First-principles data

When V2C (P-3m1) is calculated with DFT (PBEsol), the density of states within about 0.2 eV of the Fermi level is 0.518 states/eV per atom.